Computed values

- ZrTi2O [Cmmm, #65], neutral Zr vacancy defect (Vac_Zr) (4-fold site), calculated in a cell of 32 atoms: WC near-Fermi-level density of states (DOS, window half-width ≈ 0.4 eV) 0.839 states/eV per atom
- Ni2GeSi(010) surface [Pmc21, #26], 5.6 Å thick: GGA-PBEsol surface energy γ 2.19 J/m2
- W2S3Se [P3m1, #156], neutral Se vacancy defect (Vac_Se), 24-atom supercell, elemental reference states: DFT-LDA (remark: doubtful: it includes the strain energy of another functional's geometry) defect formation energy 2.86 eV
- AgTaS3(110) surface [Cmcm, #63], 13.0 Å thick: GGA-PBEsol work function φ 5.31 eV
- FeCoNi(100) surface [I4mm, #107], 6.1 Å thick: r2SCAN meta-GGA near-Fermi-level density of states (DOS, window half-width ≈ 0.2 eV) 0.756 states/eV per atom, spin polarization near the Fermi level -66.73 %, maximum spin magnetic moment on a single atom 3.073 μB
- lithium gallium telluride (LiGaTe2) [R3m, #160], neutral Te vacancy defect (Vac_Te) (next to 3 Ga and 1 Li), calculated in a cell of 28 atoms: AM05 near-Fermi-level density of states (DOS, window half-width ≈ 0.4 eV) 0.249 states/eV per atom
- Sb4SSe3Te2 [P1, #1], neutral antisite Te on the Se sublattice (Te_Se) (site 1 of 3), calculated in a cell of 30 atoms: optB88-vdW calculated largest gap near EF 0.232 eV, calculated E_gap (HOMO-LUMO) 0.232 eV
- GaAlNP [P3m1, #156], neutral Ga vacancy defect (Vac_Ga), 36-atom supercell, elemental reference states: PET-OMat-S (machine-learned potential) defect formation energy 3.24 eV
- Ag6AlSn [Pmm2, #25], substitutional Cd on the Ag site (Cd_Ag) (site 4 of 4), 1 of 24 replaced: GGA-PBEsol (remark: doubtful: it includes the strain energy of another functional's geometry) substitutional energy 0.05 eV
- bcc iron(110) surface, 11.9 Å thick: GGA-PBEsol net magnetization 2.26 μB per atom
- Si2CGe [P3m1], B substituting for C (site 2 of 2), 12.5% B: GGA-PBE (remark: doubtful) near-Fermi-level density of states (DOS, window half-width ≈ 0.4 eV) 0.107 states/eV per atom
- ZrCu2Cd(110) surface [Fm-3m, #225], 6.8 Å thick: GGA-PBE near-Fermi-level density of states (DOS, window half-width ≈ 0.2 eV) 0.857 states/eV per atom
- Si2GeSn [R3m], Ga substituting for Sn, 1 in 7: GGA-PBE near-Fermi-level density of states (DOS, window half-width ≈ 0.4 eV) 0.120 states/eV per atom
- Hg3Mg3SeS5 [P31m, #157]: MACE-MPA-0 (machine-learned potential) bulk modulus B0 50 GPa
- Ag3NbS4 [P-43m, #215]: GGA-PBEsol ε∞ (isotropic average) 5.299, isotropically averaged refractive index n(λ → ∞) 2.302, Δn (ne − no) 0.000
- Sn4S5Se2Te [Cm, #8], substitutional I on the Se site (I_Se), 1 of 4 replaced: AM05 calculated E_gap (HOMO-LUMO) 0.000 eV